At the PET-OMat-S (machine-learned potential) level, Pd4Zn5 [#139] (remark: without LO-TO splitting) shows a highest optical phonon frequency at Γ of 197 cm⁻¹.